First-principles data

aqueous-phase [Ba(C₆H₅O₂)(H₂O)₈]+, capped square antiprismatic, singlet, ligand bound by 1 phenolic O, protonated at phenolic O; ligand, in any protonation state: catecholate
functional: B3LYP-D4/C-PCM with no outer waters
O–H bond length of the H with the most positive partial charge: 0.970 angstrom
zero-point vibrational energy (ZPVE): 747.9 kJ mol⁻¹
CN of Ba: 9

aqueous-phase [In(C₂H₃O₂)₃(H₂O)₃], octahedral, singlet, ligand bound by 3 carboxyl O; ligand, in any protonation state: acetate
functional: B3LYP-D4/C-PCM with no outer waters
O–H bond length of the H with the most positive partial charge: 0.972 angstrom
zero-point vibrational energy (ZPVE): 595.1 kJ mol⁻¹
CN of In: 6

aqueous-phase [Sn(C₂H₈N₂)(OH)]+, distorted trigonal pyramidal, singlet, ligand bound by 2 amine N; ligand, in any protonation state: ethylenediamine
functional: B3LYP-D4/C-PCM with no outer waters
O–H bond length of the H with the most positive partial charge: 0.970 angstrom
zero-point vibrational energy (ZPVE): 333.7 kJ mol⁻¹
CN of Sn: 3

aqueous species Pd(C₃H₂O₄)(OH)(H₂O)⁻, square planar, singlet, ligand bound by 2 carboxyl O; ligand, in any protonation state: malonate
functional: B3LYP-D4/C-PCM with no outer waters
O–H bond length of the H with the most positive partial charge: 0.973 angstrom
zero-point vibrational energy (ZPVE): 243.1 kJ mol⁻¹
CN of Pd: 4

aqueous species MoO₃(C₆H₅O₃)(H₂O)⁻, distorted octahedral, singlet, ligand bound by 1 carbonyl O and 1 phenolic O; ligand, in any protonation state: maltolate
functional: B3LYP-D4/C-PCM with no outer waters
O–H bond length of the H with the most positive partial charge: 0.970 angstrom
zero-point vibrational energy (ZPVE): 355.2 kJ mol⁻¹
CN of Mo: 6

aqueous [NiF4(H2O)2]⁻, octahedral, doublet
functional: B3LYP-D4/C-PCM with no outer waters
O–H bond length of the H with the most positive partial charge: 0.972 angstrom
zero-point vibrational energy (ZPVE): 149.0 kJ mol⁻¹
CN of Ni: 6

[Fe(C₃H₂O₄)₂(H₂O)₂]²⁻ dianion in the aqueous phase, octahedral, quintet, ligand bound by 4 carboxyl O; ligand, in any protonation state: malonate
functional: B3LYP-D4/C-PCM with no outer waters
O–H bond length of the H with the most positive partial charge: 0.970 angstrom
zero-point vibrational energy (ZPVE): 407.7 kJ mol⁻¹
CN of Fe: 6

aqueous-phase [Sr(NH₂OH)(OH)(H₂O)₆]+, dodecahedral, singlet, ligand bound by 1 amine N, protonated at O on N; ligand, in any protonation state: hydroxylamine
functional: B3LYP-D4/C-PCM with no outer waters
O–H bond length of the H with the most positive partial charge: 0.969 angstrom
zero-point vibrational energy (ZPVE): 501.2 kJ mol⁻¹
CN of Sr: 8

[Mo(C₅H₇O₂)(H₂O)₄]²⁺(aq), octahedral, quartet, ligand bound by 2 carbonyl O; ligand, in any protonation state: acetylacetonate
functional: B3LYP-D4/C-PCM with no outer waters
O–H bond length of the H with the most positive partial charge: 0.974 angstrom
zero-point vibrational energy (ZPVE): 555.2 kJ mol⁻¹
CN of Mo: 6

aqueous-phase [Zr(C₇H₃NO₄)(OH)₂(H₂O)₂], pentagonal bipyramidal, singlet, ligand bound by 2 carboxyl O and 1 ring N; ligand, in any protonation state: dipicolinate
functional: B3LYP-D4/C-PCM with no outer waters
O–H bond length of the H with the most positive partial charge: 0.971 angstrom
zero-point vibrational energy (ZPVE): 443.2 kJ mol⁻¹
CN of Zr: 7

[Co(C₂H₈N₂)₂(H₂O)₂]³⁺(aq), octahedral, singlet, ligand bound by 4 amine N; ligand, in any protonation state: ethylenediamine
functional: B3LYP-D4/C-PCM with no outer waters
O–H bond length of the H with the most positive partial charge: 0.974 angstrom
zero-point vibrational energy (ZPVE): 760.5 kJ mol⁻¹
CN of Co: 6

[Cu(NH₃)₃(H₂O)₃]³⁺(aq), octahedral, S = 0
functional: B3LYP-D4/C-PCM with no outer waters
O–H bond length of the H with the most positive partial charge: 0.976 angstrom
zero-point vibrational energy (ZPVE): 506.4 kJ mol⁻¹
CN of Cu: 6

aqueous-phase [RuO₂(H₂PO₄)(OH)(H₂O)], trigonal bipyramidal, singlet, ligand bound by 1 phosphoryl O, protonated at phosphoryl O ×2; ligand, in any protonation state: phosphate
functional: B3LYP-D4/C-PCM with no outer waters
remark: a closed shell was kept, though an open one is lower
O–H bond length of the H with the most positive partial charge: 0.975 angstrom
zero-point vibrational energy (ZPVE): 223.3 kJ mol⁻¹
CN of Ru: 5

aqueous-phase [Ga(C₅H₇O₂)₂(H₂O)₂]+, octahedral, singlet, ligand bound by 4 carbonyl O; ligand, in any protonation state: acetylacetonate
functional: B3LYP-D4/C-PCM with no outer waters
O–H bond length of the H with the most positive partial charge: 0.973 angstrom
zero-point vibrational energy (ZPVE): 720.7 kJ mol⁻¹
CN of Ga: 6

[Cd(C₂H₃N₃)₂(H₂O)₄]²⁺(aq), octahedral, singlet, ligand bound by 2 ring N, protonated at ring N ×2; ligand, in any protonation state: 1,2,4-triazole
functional: B3LYP-D4/C-PCM with no outer waters
O–H bond length of the H with the most positive partial charge: 0.971 angstrom
zero-point vibrational energy (ZPVE): 575.7 kJ mol⁻¹
CN of Cd: 6

aqueous-phase [V(C₂O₄)(H₂O)₄]+, octahedral, triplet, ligand bound by 2 carboxyl O; ligand, in any protonation state: oxalate
functional: B3LYP-D4/C-PCM with no outer waters
O–H bond length of the H with the most positive partial charge: 0.972 angstrom
zero-point vibrational energy (ZPVE): 331.9 kJ mol⁻¹
CN of V: 6